[PBEsol] Li2IrGe [F-43m]: magnetic moment = 0.0 μB per atom
[r2SCAN] BaAs2O6 [P-31m]: volume = 14 Å³ per atom
[r2SCAN] famatinite-type In0.25Ga0.75N: electronic permittivity by r2SCAN = 6.07
[r2SCAN] InSi23 [Pm-3n]: shear modulus = 52 GPa, Young's modulus = 130 GPa
[r2SCAN] (113)-oriented Ti2GaGe3 surface [Pmma]: work function = 4.4 eV
[HSE06] BeSiP2 [Pna2_1]: computed band gap = 1.9 eV
[r2SCAN] (100)-oriented Cs4Na2Gd2H3F9 surface [Pm-3m]: surface energy = 0.3 J/m²
[r2SCAN] YZrPt2 [Amm2]: computed band gap = 0.0 eV
[HSEsol] Ba8Bi3AsSe2 [C2]: formation energy = -1.5 eV per atom
[r²SCAN+rVV10] Tl2Ca(CN2)2 [P-3m1]: computed band gap = 2.5 eV
[r2SCAN] (10-13)-oriented YZrRe4 surface [P6_3mc]: surface energy = 2.7 J/m²
[r²SCAN+rVV10] (100)-oriented B5AsP4 surface [I-4]: surface energy = 2.2 J/m²
[r2SCAN] (132)-oriented CaAl3 surface [Cmcm]: surface energy = 0.8 J/m²
[HSE06, as a correction to r²SCAN+rVV10] Ti(SO4)(SeO3) [P-3], (0001) face: ionisation energy by HSE06 = 6.62 eV, electron affinity by HSE06 at the most stable face = 2.63 eV
[r2SCAN] FeCr2N3 [C2/m]: largest atomic moment = 3.58 μB, magnetisation = 0.00 T, lead of parallel spins over the best other order = -194.7 meV per magnetic atom
[r2SCAN] (131)-oriented TiVB3 surface [Cmcm]: surface energy = 3.3 J/m²
[r2SCAN] (001)-oriented TaPt2 surface [Immm]: work function = 5.2 eV
[r2SCAN] calcium dioxide (CaO2) [Pa-3]: electrons' distance to the next band at their edge = 0.00 eV, holes' least distance to the next band, among the states near their edge = 0.00 eV, hole mass in the lightest direction = 3.06 mₑ, hole mass in the heaviest direction = 3.06 mₑ, distance from the holes' edge to the other spin's = 0.00 eV, holes' distance to the next band at their edge = 0.00 eV
[r²SCAN+U] Sr8Ti7O20(O2)2 [P2_1/c]: density = 4.97 g/cm³, energy above competing phases = 19 meV/atom
[r2SCAN] BaNb2O6 [Pbam], (010) surface: ionization energy = 5.7 eV
[a search for hops corrected in HSE06 (with a learned potential, which alone relaxed some or all structures)] calcium metagermanate (CaGeO3) [R-3], ion: Cu, by: interstitial, directions: 1: migration barrier for interstitial Cu along the easiest path, by HSE06 = 2.22 eV
[G0W0 with spin-orbit coupling] CdBeTe2 [I-42d]: computed band gap = 2.8 eV
[r²SCAN+rVV10] (CO2)(TeF6) [P2/m], (110) surface: surface energy = 0.1 J/m²
[r2SCAN] Y3Pt2Ga9 [Immm]: bulk modulus = 99 GPa
[r²SCANh] YMoO3 [Pnma]: formation energy = -2.9 eV per atom
[r2SCAN] (114)-oriented Ta4WGeB2 surface [I4/mcm]: surface energy = 3.1 J/m²
[r2SCAN] La2Ru5Ga2 [R-3m]: formation energy = -0.3 eV per atom
[r2SCAN] Rb2CaCdF6 [P4/nbm]: volume = 17 Å³ per atom
[r2SCAN] Be3NbN3 [P-6m2]: density = 4.84 g/cm³, energy above competing phases = 19 meV/atom, cohesive energy = 5.82 eV/atom
[r2SCAN] Hg3Nb13N12 [P-6m2]: formation energy = -0.9 eV per atom
[HSE06 with spin-orbit coupling where it matters, at 300 K] ordered Mg0.75Zn0.25O [I4/mmm]: density-of-states mass of the electrons in HSE06 = 0.33 mₑ
[r²SCAN+rVV10 with independent particles and HSE06's gap, at long wavelengths] Be3ReO2(OH)N2 [Pm], gap: HSE06, wavelength: 589, thickness: 500: long-wave refractive index by independent particles = 2.42, long-wave birefringence by independent particles = 0.347